DFT results

crystal & space group & system & functional & remark & result \\
\hline
TiPdZnAl & F$\bar{4}$3m & Pd$_\text{Zn}^{0}$ defect, periodic cell with 32 atoms & r²SCAN+SOC & - & mean density of states in a window of roughly ±0.4 eV centred on E$_F$ 0.473 states/eV per atom \\
BaZn5 & Cmcm & - & rVV10 & - & mean density of states in a window of roughly ±0.4 eV centred on E$_F$ 0.403 states/eV per atom \\
NiAgCu2 & P4/mmm & - & PBEsol & - & mean density of states in a window of roughly ±0.4 eV centred on E$_F$ 0.705 states/eV per atom \\
B2 NpAs & - & C$_\text{i}^{0}$ defect, periodic cell with 32 atoms & LDA & - & mean density of states in a window of roughly ±0.4 eV centred on E$_F$ 2.552 states/eV per atom; degree of spin polarisation around E$_F$ 86.89 %; M$_{tot}$ per cell 61.11 μ_B; largest on-site spin moment 3.479 μ_B \\
MnPt4Co5 & P4/m & - & r2SCAN & - & mean density of states in a window of roughly ±0.4 eV centred on E$_F$ 0.986 states/eV per atom; degree of spin polarisation around E$_F$ -62.83 %; largest on-site spin moment 3.573 μ_B \\
ScHfCuGa & F$\bar{4}$3m & Va$_\text{Hf}^{0}$ defect, periodic cell with 32 atoms & TM & - & mean density of states in a window of roughly ±0.4 eV centred on E$_F$ 0.756 states/eV per atom; degree of spin polarisation around E$_F$ 0.55 %; M$_{tot}$ per cell 1.047 μ_B; largest on-site spin moment 0.123 μ_B \\
Sc$_2$Co$_3$Ga & R$\bar{3}$m & Ti$_\text{Sc}$ defect, site fraction 1/8 & TASK & doubtful: a missing or small moment may come from starting with too little spin, or none & mean density of states in a window of roughly ±0.4 eV centred on E$_F$ 1.141 states/eV per atom \\
VMo$_2$NbS$_8$ & Cm & - & HSE06+D3(BJ) & - & mean density of states in a window of roughly ±0.4 eV centred on E$_F$ 0.327 states/eV per atom \\